{"compound": "ZnSnN2", "space_group": "R3m, no. 160", "system": "(11-20) surface, 5.1 Å slab", "method": "GGA-PBE", "EA [eV]": 5.00}
{"compound": "HfO2", "space_group": "Pca2_1, no. 29", "system": "N dopant on an O site (3-fold site), x_N = 12.5%", "method": "AM05", "total spin magnetic moment of the cell [μ_B]": 1, "maximum atom-resolved spin moment [μ_B]": 0.597}